DFT results

[r2SCAN meta-GGA] HfWTi2O8 (Pm), -4.5% uniaxial strain along [100]: longest distance from W to its first shell of neighbours = 2.037 Å, mean transverse strain = 1.656 %